We ran DFT (PBEsol) on the neutral nitrogen interstitial in HfWZn4 intermetallic (space group F-43m) (24-atom cell) and found that its electronic DOS in a window of about ±0.4 eV centered on the Fermi energy is 0.425 states/eV per atom.

When a neutral selenium vacancy defect in TaMo3S7Se (space group P3m1) (48-atom cell, from the pure elements) is calculated with optB88-vdW (remark: doubtful: it includes the strain energy of another functional's geometry), the energy of formation is 2.53 eV.

When a cadmium-on-indium substitution in ZrRhNiIn intermetallic (space group F-43m) (1 in 8) is calculated with optB86b-vdW, the electronic DOS in a window of about ±0.4 eV centered on the Fermi energy is 0.786 states/eV per atom.

When the (010) surface plane of PtPdSi2 (platinum palladium silicide) (space group Pmc2_1) (18.0 Å film) is calculated with r2SCAN meta-GGA, the calculated bandgap is 0.00 eV.

We ran r2SCAN meta-GGA on a germanium-on-gallium substitution (site 1 of 4) in Ga4Al3As6Sb (space group R3m) (1 in 12) (remark: doubtful) and found that its net spin magnetization integrated over the cell is 0.250 μ_B and its largest atomic spin magnetic moment is 0.038 μ_B.

We ran rVV10 on a gallium-on-tin substitution in Hf3Sn2S2Se8 (space group P-3m1) (1 in 6) and found that its energy of substitution is 0.48 eV.

We ran r2SCAN meta-GGA on the (110) surface plane of Ti3AuAl2 intermetallic (space group P4/mmm) (8.0 Å film) and found that its electronic DOS in a window of about ±0.2 eV centered on the Fermi energy is 1.158 states/eV per atom.

When the (110) surface plane of Pb4SnSSe4 (space group C2/m) (8.1 Å film) is calculated with rev-vdW-DF2 (remark: doubtful: it includes the strain energy of another functional's geometry), the surface energy σ is 0.52 J/m^2.